- monoclinic MgCdTe<sub>2</sub> (010) surface (space group Cm), 9.2 Å thick film: BLYP electron affinity 3.09 eV
- hexagonal SnSSe (space group P6<sub>3</sub>mc), ultrathin sheet, 3 monolayers: r2SCAN+D3(BJ) (remark: doubtful) electron affinity 5.87 eV
- rhombohedral LuBiO<sub>3</sub> (11-20) surface (space group R3c), 5.9 Å thick film: HSE electron affinity 1.61 eV
- Pb5SSe3Te (space group Cm), (010) surface, 8.7 Å film: LDA electron affinity 3.84 eV
- orthorhombic InGaP<sub>2</sub> (010) surface (space group Pmc2<sub>1</sub>), 13.9 Å thick film: BLYP+D3(BJ) electron affinity 3.54 eV
- AlSb (space group P42/mnm), (100) surface, 7.5 Å film: optPBE-vdW electron affinity 4.70 eV; vs measured: AlSb (F-43m): electron affinity = 3.64 eV
- NaLiZnSe2 (space group C2/m), (110) surface, 7.6 Å film: HISS electron affinity 2.66 eV
- MgHg2SeTe2 (space group Cm), (010) surface, 9.0 Å film: r²SCAN electron affinity 4.12 eV
- trigonal CdZn<sub>2</sub>Se<sub>3</sub> (11-20) surface (space group P3m1), 4.1 Å thick film: LDA electron affinity 3.94 eV
- monoclinic scandium tantalate (space group P2/m), ultrathin sheet, 1 layer thick: TASK electron affinity 3.58 eV
- monoclinic GeSiO<sub>4</sub> (010) surface (space group Pc), 21.2 Å thick film: HSE06@PBE electron affinity 4.45 eV
- monoclinic Cd<sub>4</sub>HgS<sub>4</sub>Te (010) surface (space group Cm), 4.2 Å thick film: HSE electron affinity 3.47 eV
- monoclinic W<sub>3</sub>MoS<sub>4</sub>Te<sub>4</sub> (space group Cm), ultrathin sheet, 2 monolayers: SOGGA electron affinity 3.75 eV
- rhombohedral potassium tantalate (11-20) surface (space group R-3), 5.4 Å thick film: HSE electron affinity 1.20 eV
- tetragonal silver tetraiodomercurate (101) surface (space group I-42m), 17.0 Å thick film: GAM electron affinity 4.21 eV
- monoclinic In<sub>2</sub>HfCl<sub>2</sub>Br<sub>4</sub> (001) surface (space group C2/m), 11.9 Å thick film: vdW-DF-cx electron affinity 3.69 eV